DFT results

According to rev-vdW-DF2, the MoO2(CH3)Cl + H → MoO2Cl + CH4 reaction with all species adsorbed on Mo(110) (remark: this method missed its lab check; the saddle is only one stage's, and another may be higher; DFT didn't follow the whole path) has an E_TS − E_IS, with the reactants adsorbed separately as the initial state of 0.97 eV.
At the rev-vdW-DF2 level, the reaction Ru(MeCp)2* + O* → Ru(cyclo[C(CH2)CHCHCHCH])(MeCp)* + OH* on Ru(0001) (remark: this method missed its lab check) shows an E_TS − E_IS, with the reactants adsorbed separately as the initial state of 1.45 eV.
According to optB88-vdW//rev-vdW-DF2, the surface reaction Me-amd(ads) + HCOOH(ads) → HMe-amd(ads) + HCOO(ads) on Ni(111) (HMe-amd: N,N'-dimethylacetamidine, Me-amd: N,N'-dimethylacetamidinate) (remark: the same calculation in rev-vdW-DF2 missed its lab check) has an E_TS − E_IS, with the reactants adsorbed separately as the initial state of 0.34 eV.
At the RPBE//rev-vdW-DF2 level, the CHCHC + O → CCHC + OH reaction with all species adsorbed on Rh(111) shows an E_TS − E_IS, with the reactants adsorbed separately as the initial state of 1.56 eV.